The (10-10) surface of CaAs [P-62m] (18.0 Å film) was studied in BEEF-vdW (remark: doubtful: it includes the strain energy of another functional's geometry), where its surface energy equals 0.92 J/m².

Within PET-MAD-S 1.6 (machine-learned potential), the CuHf<sub>4</sub>Pd (110) surface [P4/mmm, #123] (4.5 Å thick film) is found to have a surface energy of 1.93 J/m².

Within WC, the CoFeNi<sub>3</sub> (010) surface [Cmcm, #63] (17.3 Å thick film) (remark: doubtful: it includes the strain energy of another functional's geometry) is found to have a surface energy of 2.77 J/m².

The (110) surface of V2CoPd [P4/mmm] (7.4 Å film) was studied in MS-PBEl (remark: doubtful: it includes the strain energy of another functional's geometry), where its surface energy equals 2.53 J/m².